First-principles data

PBEsol gives Ti$_{3}$V(110) surface (Cmcm, no. 63) (10.8 Å thick layer) a work function of 3.41 eV.
PBEsol predicts that the (311) face of purple plague (AuAl$_{2}$) (Fm-3m, no. 225) (5.4 Å thick layer) has a work function of 4.45 eV.
PBEsol gives the (100) surface of Mg5Sb (Cmmm) (11.1 Å film) a work function of 3.71 eV.
r²SCAN predicts that AgCu(001) surface (Cmmm, no. 65) (6.9 Å thick layer) has a work function of 4.14 eV.
HSE06 gives PPtRu(110) surface (F-43m, no. 216) (3.9 Å thick layer) a work function of 5.17 eV.
PBEsol gives the (010) surface of La2PtSi2 (C2/m) (8.6 Å film) a work function of 3.36 eV.
HSE03 predicts that a (001) thin film of Au$_{2}$Ba$_{3}$Ge$_{4}$ (thickness ≈ 9 Å, indices referred to the ordered cell, Sr substituted for the outermost Ba) has a work function of 3.61 eV.
HSE06 predicts that Ir$_{8}$Ni$_{2}$V(100) surface (C2/m, no. 12) (6.5 Å thick layer) has a work function of 4.73 eV.